Calculated properties

[r2SCAN] rhombohedral Ca3Ir2Ga [R-3c, rhombohedral], neutral vacancy on the iridium sublattice (V(Ir)), 24-atom cell, from the pure elements: formation energy E_f = 1.5 eV
[PET-OMat-S+D3(BJ) (machine-learned potential)] monoclinic ordered Hf0.75Zr0.25S0.5Se1.5 [Cm, monoclinic], neutral vacancy on the selenium sublattice (V(Se)) (site 1 of 4), 36-atom cell, from the pure elements: formation energy E_f = 2.9 eV
[SevenNet-l3i5 (machine-learned potential)] rhombohedral Ta2AlC [R3m, rhombohedral], neutral interstitial hydrogen atom (H(i)), 28-atom cell, from the pure elements: formation energy E_f = -0.3 eV
[HSE06] monoclinic ZrNi5Zn7 [C2, monoclinic], neutral vacancy on the zinc sublattice (V(Zn)) (next to 5 Ni, 8 Zn and 1 Zr), 26-atom cell, from the pure elements (remark: doubtful: it includes the strain energy of another functional's geometry): formation energy E_f = 1.5 eV
[PBEsol] triclinic Na4MoN2O2 [P-1, triclinic], neutral vacancy on the molybdenum sublattice (V(Mo)), 36-atom cell, from the pure elements: formation energy E_f = 5.7 eV
[PBEsol] trigonal Cd2HgSeTe2 [P3m1, trigonal], neutral vacancy on the cadmium sublattice (V(Cd)) (next to 4 Se), 36-atom cell, from the pure elements: formation energy E_f = 2.9 eV
[PBEsol] TiIrRhGa [I-4m2], neutral Ga vacancy, 32-atom cell, from the pure elements: formation energy E_f = 3.0 eV
[PBEsol] monoclinic NaSeAsS [Cc, monoclinic], neutral interstitial oxygen atom (O(i)), 32-atom cell, from the pure elements: formation energy E_f = -0.8 eV
[r2SCAN] tetragonal AuAg15In4 [P4/mmm, tetragonal], neutral gold antisite on the indium site (Au(In)) (site 1 of 2), 40-atom cell, from the pure elements: formation energy E_f = -0.1 eV
[r2SCAN+SOC] Ba2Ag4Zn3Ga [P-4m2], neutral Ag vacancy (site 1 of 3), 30-atom cell, from the pure elements: formation energy E_f = 0.6 eV
[BEEF-vdW] V3Pd4 [P6/mmm], neutral O interstitial, 28-atom cell, Pd-rich (remark: doubtful: it includes the strain energy of another functional's geometry): formation energy E_f = -1.4 eV
[PET-OMat-S (machine-learned potential)] tetragonal ScRhAu2 [P4/mmm, tetragonal], neutral gold antisite on the scandium site (Au(Sc)), 32-atom cell, from the pure elements: formation energy E_f = 2.9 eV
[HSE06] tetragonal ordered Ge0.8Si0.2 [I41/amd, tetragonal], neutral vacancy on the germanium sublattice (V(Ge)) (next to 4 Ge), 50-atom cell, Si-rich (remark: doubtful: it includes the strain energy of another functional's geometry): formation energy E_f = 3.4 eV
[SevenNet-l3i5 (machine-learned potential)] trigonal NaSrLaBr6 [P3, trigonal], neutral lanthanum self-interstitial (La(i)), 27-atom cell, from the pure elements: formation energy E_f = 0.8 eV
[MACE-MPA-0 (machine-learned potential)] hexagonal Hf3Zr3CoSb2 [P-62m, hexagonal], neutral vacancy on the antimony sublattice (V(Sb)), 27-atom cell, from the pure elements: formation energy E_f = 3.6 eV
[r2SCAN+rVV10] NiTeS, neutral vacancy on the sulfur sublattice (V(S)) in a sheet, 36-atom cell, from the pure elements: formation energy E_f = 0.5 eV
[PBEsol] tetragonal MgIn2Se4 [P-42m, tetragonal], neutral vacancy on the magnesium sublattice (V(Mg)), 28-atom cell, from the pure elements: formation energy E_f = 4.0 eV
[HSE06] triclinic Pb3Bi2S6 [P-1, triclinic], neutral vacancy on the sulfur sublattice (V(S)) (site 1 of 7), 44-atom cell, from the pure elements (remark: doubtful: it includes the strain energy of another functional's geometry): formation energy E_f = 2.2 eV
[LDA] Fr2TlTaO4 [Imm2], neutral O vacancy (5-fold site), 32-atom cell, from the pure elements (remark: doubtful: it includes the strain energy of another functional's geometry): formation energy E_f = 5.5 eV
[MACE-MPA-0+D3(BJ) (machine-learned potential)] triclinic HfZrTiPd4As4 [P1, triclinic], neutral vacancy on the palladium sublattice (V(Pd)) (site 4 of 4), 33-atom cell, from the pure elements: formation energy E_f = 1.3 eV
[MS0] tetragonal CaTiIr2Ge [I-4m2, tetragonal], neutral vacancy on the titanium sublattice (V(Ti)), 25-atom cell, from the pure elements (remark: doubtful: it includes the strain energy of another functional's geometry): formation energy E_f = 3.1 eV
[r2SCAN] Ca3Au8Sn3 [P-1], neutral Au-on-Sn antisite (8-fold site), 28-atom cell, from the pure elements: formation energy E_f = 0.2 eV
[PET-MAD-S 1.6 (machine-learned potential)] Sr3Ta2TiO9 [P-3m1], neutral Ti-on-Sr antisite (site 2 of 2), 45-atom cell, from the pure elements: formation energy E_f = 3.3 eV
[LDA] Li2TeI6, neutral lithium antisite on the tellurium site (Li(Te)) in a sheet, 63-atom cell, from the pure elements (remark: doubtful: it includes the strain energy of another functional's geometry): formation energy E_f = 0.8 eV
[PBEsol] HfTa2C2 [Immm], neutral C interstitial, 35-atom cell, from the pure elements: formation energy E_f = -1.5 eV
[WC] CuGa5 [I4/mcm], neutral Ga vacancy (10-fold site), 24-atom cell, Cu-rich (remark: doubtful: it includes the strain energy of another functional's geometry): formation energy E_f = 0.0 eV
[PBEsol] rhombohedral Ti3VTe6 [R-3, rhombohedral], neutral tellurium antisite on the titanium site (Te(Ti)) (7-fold site), 30-atom cell, from the pure elements: formation energy E_f = 3.5 eV
[rev-vdW-DF2] BeCdSe2 [P-4m2], neutral Be interstitial, 32-atom cell, from the pure elements (remark: doubtful: it includes the strain energy of another functional's geometry): formation energy E_f = 2.2 eV
[r2SCAN] tetragonal BeZnS2 [I-42d, tetragonal], neutral vacancy on the beryllium sublattice (V(Be)), 32-atom cell, from the pure elements: formation energy E_f = 5.0 eV
[r2SCAN+D3(BJ)-ATM] rhombohedral Sc2GeSe4 [R3m, rhombohedral], neutral vacancy on the selenium sublattice (V(Se)) (site 4 of 4), 28-atom cell, from the pure elements (remark: doubtful: it includes the strain energy of another functional's geometry): formation energy E_f = 4.0 eV
[mBEEF] triclinic CuTiO3 [P-1, triclinic], neutral vacancy on the titanium sublattice (V(Ti)), 30-atom cell, from the pure elements (remark: doubtful: it includes the strain energy of another functional's geometry): formation energy E_f = 12.6 eV
[SevenNet-l3i5 (machine-learned potential)] monoclinic Ti5Mo5Ge3Si3 [Cm, monoclinic], neutral titanium antisite on the molybdenum site (Ti(Mo)) (4-fold site), 32-atom cell, from the pure elements: formation energy E_f = -0.6 eV